Compound, Symmetry, Case, Method, Remark, Result, lab value
C₂H₁₀N₂OSe₃W, P2₁/c, -, rVV10, -, electron effective mass m* 2.76 m₀, -
2H delafossite CuAlO₂, -, +0.8% uniaxial strain along [11-20], vdW-DF-C09, -, electron effective mass m* 0.66 m₀, -
BiTaO4, I41/amd, -, r2SCAN, -, electron effective mass m* 0.51 m₀, -
Y₄CuZn, P4/mmm, on the lattice of Y4AgZn, vdW-DF-C09, -, DOS within ~0.2 eV of EF 1.388 states/eV per atom, -
CSe, Pnma, at 1 GPa, r2SCAN+rVV10, -, V/N 23.5 Å^3/atom, -
As₂SSe₂, R3̄m, -, PBEsol+D3(BJ), -, calculated energy band gap 0.00 eV, "As2SSe2 (amorphous): optical gap 1.62 eV (298 K, photon energy where absorption coefficient is about 8 cm-1, optical transmission)"
RhPtCuAl₃, Pmm2, -, r2SCAN, -, V/N 16.5 Å^3/atom, -
BaAg₂ZrTeS₂Se, P1, -, EV93, -, calculated direct band gap 1.608 eV, -
BaSrCa2P2O, I4mm, -, PBEsol, doubtful, static dielectric constant κ 25.9, -
V₂SnO₆, C2/c, on the lattice of Ta2SnO6, r2SCAN, -, mean NN distance 1.774 Å; mean bond length between the V site and its 6 nearest neighbours 1.986 Å, -
Ba2MgB2O6, R-3m, -, WC, -, direction-averaged hole mass mh (harmonic mean) 1.206 m₀, -
In6P3AsSb2, P3m1, -, PBEsol, -, shear modulus (VRH average) 24.35 GPa; polycrystalline Young's modulus (Hill) 63.52 GPa; single-crystal elastic constant C11 89.85 GPa; single-crystal elastic constant C12 38.92 GPa; single-crystal elastic constant C13 31.50 GPa; single-crystal elastic constant C33 103.0 GPa, -